First-principles data

Task: estimate the PBE+D3 result for a 2D form of BiSbSeTe2 (remark: doubtful: it includes the strain energy of another functional's geometry).
Answer: formation energy -0.17 eV/atom

Q: What does PBEsol give for Cs2WBr6 (space group Fm-3m)?
A: The formation energy is -1.22 eV/atom.
In the lab, Cs2WBr6 (Fm-3m) shows a formation enthalpy of -1132 kJ/mol (single crystal, 298 K).

Task: estimate the r²SCAN result for Pb2CGe (space group R3m) (remark: doubtful: it includes the strain energy of another functional's geometry).
Answer: formation energy 0.98 eV/atom

Task: estimate the r²SCAN result for BaO6SnSrTa (space group P4mm) (superlattice with a 1 + 1 repeat).
Answer: formation energy -2.81 eV/atom

Task: estimate the TPSS result for AlAsInP (space group Pmm2) (remark: doubtful: it includes the strain energy of another functional's geometry).
Answer: formation energy -0.36 eV/atom

Task: estimate the SCAN result for CdHgZn2S2Se2 (space group P3m1) (3 + 3 superlattice) (remark: doubtful: it includes the strain energy of another functional's geometry).
Answer: formation energy -0.63 eV/atom

Task: estimate the SevenNet-0 (machine-learned potential) result for Co2FeZn (space group P4/mmm).
Answer: formation energy -0.04 eV/atom

Q: What does AM05 give for AsGa4P3 (space group Amm2) (remark: doubtful: it includes the strain energy of another functional's geometry)?
A: The formation energy is -0.38 eV/atom.

Task: estimate the LAK result for SnPtS2SeTe (space group Pm) (2 + 2 superlattice) (remark: doubtful: it includes the strain energy of another functional's geometry).
Answer: formation energy -0.34 eV/atom

Task: estimate the PBEsol result for Al2As2GaN2Sb (space group P3m1) (superlattice with a 2 + 2 repeat).
Answer: formation energy -0.07 eV/atom

Q: What does PBE give for C4HfNbTa2V2 (space group Pc) (superlattice with a 2 + 2 repeat)?
A: The formation energy is -0.57 eV/atom.

Q: What does r²SCAN give for MnNi3Zn4 (space group P4/mmm) (remark: doubtful: it includes the strain energy of another functional's geometry)?
A: The formation energy is -0.20 eV/atom.

Q: What does LDA give for TaRuRhCo (space group Pmmm) (remark: doubtful: it includes the strain energy of another functional's geometry)?
A: The formation energy is -0.35 eV/atom.

Task: estimate the PET-MAD-S 1.6 (machine-learned potential) result for Al2AsIn2PSb2 (space group Pmm2) (superlattice with a 1 + 1 repeat).
Answer: formation energy -0.33 eV/atom

Task: estimate the PBEsol result for CoCrMnRh (space group P4/nmm) (superlattice with a 1 + 1 repeat).
Answer: formation energy 0.10 eV/atom

Task: estimate the PBEsol result for AlAsGaP (space group P3m1) (superlattice with a 3 + 3 repeat).
Answer: formation energy -0.42 eV/atom

Task: estimate the PBEsol+D3 result for a sheet of InGaTe2.
Answer: formation energy -0.21 eV/atom

Q: What does PBE give for GaAlS3 (space group Cc)?
A: The formation energy is -0.86 eV/atom.

Task: estimate the PBE result for AlBGa2P4 (space group Pm).
Answer: formation energy -0.32 eV/atom

Task: estimate the LDA result for CdMnO2 (space group P3m1) (remark: not the ground state).
Answer: formation energy -1.16 eV/atom

Task: estimate the PBEsol result for CdO2Zn (space group P-4m2).
Answer: formation energy -1.23 eV/atom

Task: estimate the PBEsol result for CPb2Si (space group R3m).
Answer: formation energy 1.08 eV/atom

Q: What does SevenNet-0 (machine-learned potential) give for Cd2MnNiS4 (space group P3m1) (superlattice with a 2 + 2 repeat)?
A: The formation energy is -0.46 eV/atom.

Q: What does PBE give for GePt2SiTi2 (space group P-4m2)?
A: The formation energy is -0.89 eV/atom.